DFT results

- half-Heusler MnPtSn, at 3 GPa: DFT-PBE net magnetic moment 1.19 μB/atom; vs measured: MnPtSn (F-43m) at ambient pressure: saturation moment per atom 1.17 μB (ground state)
- Ruddlesden–Popper Sr3Co2O5Cl2, +1% biaxial strain in the (001) plane: DFT-PBEsol (remark: doubtful) net magnetic moment 0.27 μB/atom